DFT results

| compound | symmetry | case | method | remark | result |
|---|---|---|---|---|---|
| wurtzite gallium nitride | - | Mn_{Ga}–V_{Ga} pair, lowest-energy configuration for each charge state | HSE06 hybrid DFT | the spin is unsure; not checked against measurements | minimum eigenvalue of the elastic dipole tensor P(q = -1), electron chemical potential at the VBM (positive for a defect that expands the host) -1.3 eV; middle eigenvalue of the elastic dipole tensor, charge state -1, E_F at the valence band maximum (positive for lattice expansion) 3.6 eV; largest elastic dipole eigenvalue at charge -1, Fermi energy at the valence-band maximum (positive if the lattice expands) 7.3 eV |
| bixbyite yttria | - | Hf_{Y}–N_{O} pair, lowest-energy configuration for each charge state | HSE06 hybrid DFT | the supercell may bias an open shell's anisotropy; unreliable, as a carrier is only weakly bound; not checked against measurements | minimum eigenvalue of the elastic dipole tensor P(q = -1), electron chemical potential at the VBM (positive for a defect that expands the host) -3.6 eV; middle eigenvalue of the elastic dipole tensor, charge state -1, E_F at the valence band maximum (positive for lattice expansion) -1.5 eV; largest elastic dipole eigenvalue at charge -1, Fermi energy at the valence-band maximum (positive if the lattice expands) -0.6 eV |
| α-aluminum oxide | - | Ag_{i} center, lowest-energy configuration for each charge state | r2SCAN meta-GGA | the same atoms are lower as another defect; not checked against measurements | minimum eigenvalue of the elastic dipole tensor P(q = +1), electron chemical potential at the VBM (positive for a defect that expands the host) 24.0 eV; middle eigenvalue of the elastic dipole tensor, charge state +1, E_F at the valence band maximum (positive for lattice expansion) 24.0 eV; largest elastic dipole eigenvalue at charge +1, Fermi energy at the valence-band maximum (positive if the lattice expands) 41.2 eV |
| alpha-quartz silica | - | Ge_{Si}–S_{O} pair, lowest-energy configuration for each charge state | r2SCAN meta-GGA | not checked against measurements | minimum principal component of the elastic dipole tensor for q = 0 (positive = expansive) 2.4 eV; median of the three elastic dipole tensor eigenvalues for the defect with charge 0 (positive when the crystal tends to expand) 4.3 eV; largest principal value of the elastic dipole tensor in charge state 0 (positive for lattice expansion) 10.6 eV |
| carbon | Fd-3m, no. 227 | Al_{C}–C_{i} pair, lowest-energy configuration for each charge state | HSE06 hybrid DFT | - | minimum principal component of the elastic dipole tensor for q = 0 (positive = expansive) 25.8 eV; median of the three elastic dipole tensor eigenvalues for the defect with charge 0 (positive when the crystal tends to expand) 55.7 eV; largest principal value of the elastic dipole tensor in charge state 0 (positive for lattice expansion) 84.5 eV |
| zircon-type ZrSiO4 | - | La_{Zr}–N_{O} pair, lowest-energy configuration for each charge state | HSE06 hybrid DFT | the spin is unsure; the supercell may bias an open shell's anisotropy; not checked against measurements | minimum principal component of the elastic dipole tensor for q = 0 (positive = expansive) 24.9 eV; median of the three elastic dipole tensor eigenvalues for the defect with charge 0 (positive when the crystal tends to expand) 27.4 eV; largest principal value of the elastic dipole tensor in charge state 0 (positive for lattice expansion) 31.3 eV |
| monoclinic hafnia | P21/c, no. 14 | F_{O}–S_{O} pair, lowest-energy configuration for each charge state | r2SCAN meta-GGA | the pair may not be bound; not checked against measurements | minimum eigenvalue of the elastic dipole tensor P(q = +3), electron chemical potential at the VBM (positive for a defect that expands the host) 5.0 eV; middle eigenvalue of the elastic dipole tensor, charge state +3, E_F at the valence band maximum (positive for lattice expansion) 13.7 eV; largest elastic dipole eigenvalue at charge +3, Fermi energy at the valence-band maximum (positive if the lattice expands) 21.3 eV |
| 4H-silicon carbide | - | Ti_{Si}–O_{i} pair, lowest-energy configuration for each charge state | DD-r²SCAN | not checked against measurements | minimum eigenvalue of the elastic dipole tensor P(q = -2), electron chemical potential at the VBM (positive for a defect that expands the host) 19.0 eV; middle eigenvalue of the elastic dipole tensor, charge state -2, E_F at the valence band maximum (positive for lattice expansion) 20.2 eV; largest elastic dipole eigenvalue at charge -2, Fermi energy at the valence-band maximum (positive if the lattice expands) 26.6 eV |